When MoCl5* → MoCl4* + Cl* on Mo(110) already carrying 10.7 × 10¹⁴ H adatoms/cm² (cell cross-section 1.12 nm^2) is calculated with rev-vdW-DF2 (remark: this method missed its lab check on clean surfaces' barriers; the saddle has no imaginary mode on a rigid slab; the layer rearranges into a higher form than its reference, and a lower one may exist; the clean surface's value is doubtful), the ETS(covered) − ETS(clean), both relative to the gas phase is 1.59 eV.
When the reaction SiH4* → SiH3* + H* on Si-terminated C54-TiSi2(111) precovered with 8.8 Br per nm² (1.36 nm² cell) is calculated with r²SCAN+rVV10//rev-vdW-DF2 (remark: the same calculation in rev-vdW-DF2 missed its lab check on clean surfaces' barriers; the layer has a lower arrangement that the search missed; the barrier may be too high, as the path starts above the reactants' lowest state; the surface itself rearranges; counts from the reactant's rearranged layer; the top may be too high, as its layer is in a higher form than the reactant's; the search may have missed a lower arrangement of the layer; may include a further rebuilding of the surface; the layer is metastable; the clean surface's value is doubtful), the ETS(covered) − ETS(clean), both relative to the gas phase is 1.29 eV.
When the reaction Ru(C2H5)Cp(CO)2* + O* → Ru(C2H5)Cp(CO)* + CO2* on Ru(0001) precovered with 7.5 O per nm² (cell cross-section 1.59 nm^2) is calculated with optB88-vdW//rev-vdW-DF2 (remark: the same calculation in rev-vdW-DF2 missed its lab check on clean surfaces' barriers; the clean surface's value is doubtful; the barrier may be too low, as DFT didn't follow the whole path; the clean surface's cell may differ in width), the ETS(covered) − ETS(clean), both relative to the gas phase is 1.70 eV.
We ran rev-vdW-DF2 on the reaction Cu(acac)2* → Cu(acac)* + acac* on Al-terminated θ-CuAl2(001) precovered with 5.5 CH3 per nm² (1.83 nm² cell, acac: acetylacetonate) (remark: this method missed its lab check on clean surfaces' barriers; the saddle has no imaginary mode on a rigid slab; the surface itself rearranges; the layer rearranges into a higher form than its reference, and a lower one may exist; the clean surface's value is doubtful; it binds differently on the clean surface) and found that its ETS(covered) − ETS(clean), both relative to the gas phase is 1.29 eV.
When the reaction O2* → 2 O* on Ir(111) precovered with 1.9 (EtCp) per nm² (1.61 nm² cell) is calculated with rev-vdW-DF2 (remark: this method missed its lab check on clean surfaces' barriers; the clean surface's cell may differ in width), the ETS(covered) − ETS(clean), both relative to the gas phase is -0.13 eV.
We ran optB88-vdW//rev-vdW-DF2 on the reaction H2* → 2 H* on Si-terminated tetragonal MoSi2(112) precovered with 3.2 CH per nm² (cell cross-section 1.24 nm^2) (remark: the same calculation in rev-vdW-DF2 missed its lab check on clean surfaces' barriers; the surface itself rearranges; it binds differently on the clean surface) and found that its ETS(covered) − ETS(clean), both relative to the gas phase is -0.17 eV.
We ran r²SCAN+rVV10//rev-vdW-DF2 on the reaction Co(NO)* → Co* + NO* on Si-terminated CoSi2(111) precovered with 2.7 Co per nm² (cell cross-section 1.12 nm^2) (remark: the same calculation in rev-vdW-DF2 missed its lab check on clean surfaces' barriers; the program warned about an electronic state) and found that its ETS(covered) − ETS(clean), both relative to the gas phase is 0.77 eV.
We ran RPBE//rev-vdW-DF2 on the reaction NiCl* → Ni* + Cl* on Al/Ni-terminated NiAl(110) precovered with 6.4 CH per nm² (0.94 nm² cell) (remark: the layer has a lower arrangement that the search missed; counts from the reactant's rearranged layer) and found that its ETS(covered) − ETS(clean), both relative to the gas phase is -0.21 eV.